LiSrTa2O6(OH) (space group Ama2) was studied in r²SCAN, where its spontaneous polarization Ps equals 38.6 μC cm⁻², its upper bound on the polarization switching barrier equals 48.2 meV per atom, its upper bound to the double-well depth of the polar distortion equals 48.2 meV per atom, its upper bound on the theoretical polarization switching field equals 24.3 MV/cm and its E_nonpolar − E_polar equals 48.2 meV per atom. PdK2As2 (space group Cmcm) was studied in r²SCAN + spin-orbit coupling (remark: The undoped crystal's own electrons and holes change the coefficient by 10 μV/K or more up to 10¹⁸ per cm³ at 600 K and up to 10¹⁹ at 900 K, and the second set's often at heavier doping and lower temperature too. Those values hang on the gap, and on giving electrons and holes the same relaxation time. r2SCAN usually makes a gap too narrow. HSE06 gives these bands a gap of 1.53 eV), where its intrinsic electron or hole concentration at 600 K equals 1.5e+17 cm^-3 and its intrinsic electron or hole concentration at 900 K equals 3.7e+18 cm^-3. Within r²SCAN+rVV10, SnS (space group P-1) is found to have a mean vibrational wavenumber of the Sn sublattice of 89 cm-1 and a mean vibrational wavenumber of the S sublattice of 198 cm-1. Within r²SCAN + spin-orbit coupling, conduction electrons in ZnBa2Ge2O7 (space group P-42_1m) is found to have a maximum PF/τ at 300 K of 2.6 ×10¹⁰ W/(m K² s), a maximum PF/τ at 600 K of 7.1 ×10¹⁰ W/(m K² s) and a maximum PF/τ at 900 K of 13 ×10¹⁰ W/(m K² s).